Simulation summary

CH₃C(O)CHC(CH₂)O ligand transfer from adsorbed Rh(CH₃C(O)CHC(CH₂)O)(acac) to the Rh(111) surface leaving adsorbed Rh(acac), acac: acetylacetonate; rev-vdW-DF2 (remark: DFT didn't follow the whole path); dTS(Rh-O), breaking bond: 2.47 Å; imaginary frequency of the transition state (magnitude, rigid slab): 115 cm^-1; net charge on the adsorbate at the saddle point (Bader partitioning): -0.62 e; ZPE(TS) − ZPE(reactant state): -0.04 eV